DFT results

ordered Ba₀.₂₅Sr₀.₇₅F₂ (R3̄m), Na_Sr (site 2 of 2), 1 in 9 / GGA-PBE / net spin magnetic moment per cell: 1 Bohr magnetons / largest local spin magnetic moment μ_spin: 0.105 Bohr magnetons
Al1 B1 N2 (P4̄m2), O_N, 1 in 16 / GGA-PBEsol (remark: doubtful: the moment doesn't fit the electron count, so bands are partly filled on this k-mesh) / net spin magnetic moment per cell: 0.594 Bohr magnetons / largest local spin magnetic moment μ_spin: 0.082 Bohr magnetons
ordered In₀.₅Ga₀.₅As (P3m1), Pb_Ga, 1 in 9 / optB88-vdW (remark: doubtful) / net spin magnetic moment per cell: 0.277 Bohr magnetons / largest local spin magnetic moment μ_spin: 0.042 Bohr magnetons
Li2 O6 P1 Ta1 (R3), W_P, 1 in 4 / revTPSS (remark: doubtful) / net spin magnetic moment per cell: 0.333 Bohr magnetons / largest local spin magnetic moment μ_spin: 0.181 Bohr magnetons
Al2 Ga1 N4 Sc1 (Pm), Cd_Ga, 1 in 4 / LDA / net spin magnetic moment per cell: 1 Bohr magnetons / largest local spin magnetic moment μ_spin: 0.182 Bohr magnetons
LiZnP (F-43m), neutral P vacancy, 24-atom cell / GGA-PBEsol (remark: doubtful) / net spin magnetic moment per cell: 0.155 Bohr magnetons / largest local spin magnetic moment μ_spin: 0.008 Bohr magnetons
YAl3O6 (C2/m), neutral Al vacancy (6-fold site), 30-atom cell / LDA / net spin magnetic moment per cell: 2.999 Bohr magnetons / largest local spin magnetic moment μ_spin: 0.335 Bohr magnetons
As2 Mg2 Sr1 (P3̄m1), In_Mg, under -3% of biaxial strain in the (0001) plane (on the ordered crystal's own axes), 25% In / GGA-PBE (remark: doubtful: the moment doesn't fit the electron count, so bands are partly filled on this k-mesh) / net spin magnetic moment per cell: 0.552 Bohr magnetons / largest local spin magnetic moment μ_spin: 0.095 Bohr magnetons
ordered W₀.₅Mo₀.₅O₃ (P4mm), neutral V_O (next to 1 W), 32-atom cell / GGA-PBE (remark: doubtful) / net spin magnetic moment per cell: 0.424 Bohr magnetons / largest local spin magnetic moment μ_spin: 0.028 Bohr magnetons
Hf1 Mn1 O3 (R3c), neutral V_O, 40-atom cell / WC / net spin magnetic moment per cell: 0.000 Bohr magnetons / largest local spin magnetic moment μ_spin: 4.277 Bohr magnetons
ZrTi3O8 (C222), Ta substituting for Ti (site 1 of 2), 1 in 9 / GGA-PBEsol (remark: doubtful) / net spin magnetic moment per cell: 0.333 Bohr magnetons / largest local spin magnetic moment μ_spin: 0.049 Bohr magnetons
As2 O6 Sr1 (P3̄1m), Ge_As, 1 in 6 / revTPSS / net spin magnetic moment per cell: 1 Bohr magnetons / largest local spin magnetic moment μ_spin: 0.074 Bohr magnetons
Ge1 Mg2 O6 Ti1 (R3), N_O (site 2 of 2), 1 in 24 / PW91 / net spin magnetic moment per cell: 1 Bohr magnetons / largest local spin magnetic moment μ_spin: 0.675 Bohr magnetons
MoS2, In substituting for Mo in a sheet, 1 in 12 / HSE (remark: doubtful) / net spin magnetic moment per cell: 3 Bohr magnetons
As1 In4 N1 P2 (R3m), neutral V_In (next to 1 N), 32-atom cell / GGA-PBE (remark: doubtful) / net spin magnetic moment per cell: 1.003 Bohr magnetons
α-trisilicon tetranitride (P31c), Sb_Si (site 2 of 2), 1 in 12 / mBJ / net spin magnetic moment per cell: 1 Bohr magnetons / largest local spin magnetic moment μ_spin: 0.239 Bohr magnetons
ordered Mg₀.₇₅Zn₀.₂₅F₂ (Immm), neutral V_F (site 2 of 3), 36-atom cell / RPBE / net spin magnetic moment per cell: 1 Bohr magnetons / largest local spin magnetic moment μ_spin: 0.112 Bohr magnetons
skutterudite cobalt triantimonide, neutral V_Sb, 32-atom cell / GGA-PBEsol / net spin magnetic moment per cell: 1 Bohr magnetons / largest local spin magnetic moment μ_spin: 0.458 Bohr magnetons
platinum disulphide (P3̄m1), Cl_S, under -0.8% of biaxial strain in the (0001) plane, 1 in 18 / HSE (remark: doubtful) / net spin magnetic moment per cell: 0.000 Bohr magnetons / largest local spin magnetic moment μ_spin: 0.000 Bohr magnetons
ordered MoSe₁.₅Te₀.₅ (P3m1), N_Se (site 3 of 3), under -1.5% of biaxial strain in the (0001) plane, 1 in 12 / r2SCAN+D3(BJ) (remark: doubtful) / net spin magnetic moment per cell: 0.125 Bohr magnetons / largest local spin magnetic moment μ_spin: 0.017 Bohr magnetons
C1 N1 Nb1 Zr1 (P4/mmm), vanadium-for-Zr substitution, 25% V / GGA-PBEsol (remark: doubtful) / net spin magnetic moment per cell: 0.010 Bohr magnetons / largest local spin magnetic moment μ_spin: 0.008 Bohr magnetons
Mg2OsH6 (Fm-3m), Na substituting for Mg, 1 in 16 / r²SCAN / net spin magnetic moment per cell: 1 Bohr magnetons / largest local spin magnetic moment μ_spin: 0.201 Bohr magnetons
zinc thioindate, Cu_Zn in a sheet, under +1.2% of biaxial strain in its plane, 1 in 4 / PBE+D3 (remark: doubtful: the moment doesn't fit the electron count, so bands are partly filled on this k-mesh) / net spin magnetic moment per cell: 0.777 Bohr magnetons / largest local spin magnetic moment μ_spin: 0.241 Bohr magnetons
ordered AlAs₀.₅Sb₀.₅ (P1), neutral V_Sb (site 3 of 3), 24-atom cell / HSE (remark: doubtful) / net spin magnetic moment per cell: 0.000 Bohr magnetons / largest local spin magnetic moment μ_spin: 0.000 Bohr magnetons